Simulation summary

cubic CsPbF3, +1% biaxial strain parallel to (001) by GGA-PBE → strain-induced change in total energy 0.906 meV per atom, average in-plane stress (tensile positive) 0.843 GPa